First-principles data

formula & space group & case & theory & remark & EA [eV] & experiment \\
\hline
Si$_{2}$CN$_{4}$ & Aea2 & (100) slab, 11.1-Å-thick slab & HSE06@PBE & - & 2.3 & - \\
RbBSe$_{3}$ & P2$_{1}$/c & (010) slab, 12.3-Å-thick slab & MS2 & - & 1.8 & - \\
cadmium manganese telluride (Cd$_{2}$Mn$_{3}$Te$_{5}$) & R3m & (11-20) slab, 9.0-Å-thick slab & DFT-PBEsol & not the ground state & 4.5 & - \\
indium gallium selenide (InGa$_{2}$Se$_{3}$) & - & free-standing 2D crystal & DFT-HSE06 & doubtful & 3.6 & - \\
Ir2SbAsS2 & P21 & (001) surface, 17.7 Å film & DFT-PBEsol & - & 4.6 & - \\
cubic cadmium fluoride & - & (111) slab, 19.0-Å-thick slab & DFT-PBEsol & - & 5.4 & CdF2 (fluorite, Fm-3m): electron affinity 4 eV (single crystal, photoemission yield) \\
sodium lithium iodide (Na$_{3}$LiI$_{4}$) & R-3m & (10-10) slab, 6.5-Å-thick slab & WC & - & 2.0 & - \\
Zn4S3Se & Cm & (010) surface, 9.6 Å film & DFT (LDA) & - & 3.7 & - \\
InGa2P3 & Imm2 & (010) surface, 17.7 Å film & WC & - & 4.5 & - \\
molybdenum tungsten selenide (MoWSe$_{4}$) & - & free-standing 2D crystal & DFT-PBE & - & 3.5 & - \\
Al6As5P & Cm & (010) surface, 18.1 Å film & PBE+D3 & - & 4.4 & - \\
MgZnSe2 & R3m & (11-20) surface, 8.2 Å film & DFT-HSE06 & - & 3.3 & - \\
rutile tin dioxide & P4$_{2}$/mnm & (100) slab, 4.8-Å-thick slab & DFT-PBEsol & - & 6.2 & SnO2 (P42/mnm): electron affinity 4.8 eV \\
PtS2 & P-3m1 & sheet, 3 layers & DFT-HSE06 & - & 4.8 & - \\
Al3P2As & P3m1 & (11-20) surface, 5.9 Å film & AM05 & - & 5.0 & - \\
cadmium mercury telluride (Cd$_{2}$HgTe$_{3}$) & I-4m2 & (100) slab, 7.1-Å-thick slab & HSE06@PBE & - & 3.8 & - \\
LiAlO$_{2}$ (lithium aluminate) & P4$_{1}$2$_{1}$2 & (001) slab, 14.1-Å-thick slab & RPBE & - & 2.2 & - \\
tetradymite-type Bi$_{2}$Se$_{2}$Te & - & free-standing 2D crystal, layer count 1 & PBE+D3(BJ) & - & 4.7 & - \\
Y$_{3}$BiO$_{4}$Cl$_{4}$ & - & free-standing 2D crystal & RPBE & doubtful & 2.5 & - \\
BiSbSeTe$_{2}$ & P2/m & free-standing 2D crystal, 2-layer & PBE+D3(BJ) & - & 4.5 & - \\
BAl$_{2}$P$_{2}$As & Imm2 & (100) slab, 9.2-Å-thick slab & SCAN & - & 4.6 & - \\
Sb2Te3 & R-3m & sheet, 2 layers & PBE+D3 & - & 3.4 & - \\
Si$_{3}$N$_{4}$ (silicon nitride) & - & (0001)-cut slab, thickness ~7 Å, As replacing the outermost N atoms & HSE06@PBE & - & 4.0 & - \\
SbAsO$_{4}$ & - & O-site F (site 3 of 3) in a sheet, substituted fraction x = 1/16 & DFT-r2SCAN & doubtful & 4.9 & - \\
rock-salt lead sulfide & - & (001) slab, 11.8-Å-thick slab & DFT-PBEsol & - & 3.3 & PbS (Fm-3m): electron affinity 4.6 eV (300 K) \\
WS$_{2}$ (tungsten disulfide) & - & free-standing 2D crystal & DFT-PBEsol & - & 4.0 & - \\
tungsten molybdenum telluride (WMoTe$_{4}$) & Cm & free-standing 2D crystal, layer count 1 & r2SCAN+D3(BJ) & - & 3.8 & - \\
tungsten molybdenum oxide (WMoO$_{6}$) & Pm & free-standing 2D crystal, layer count 1 & DFT-PBE & doubtful & 7.1 & - \\
potassium lanthanum titanium oxide (KLaTiO$_{4}$) & P4/nmm & (100) slab, 5.7-Å-thick slab & DFT-PBEsol & - & 1.9 & - \\
HgS & P63mc & (10-10) surface, 3.6 Å film & DFT (LDA) & - & 4.2 & - \\
gallium aluminum oxide (GaAlO$_{3}$) & R-3 & (0001) slab, 4.4-Å-thick slab & DFT-PBEsol & - & 3.1 & - \\
InGaAlAs3 & Imm2 & (100) surface, 10.3 Å film & DFT-PBEsol & - & 4.4 & - \\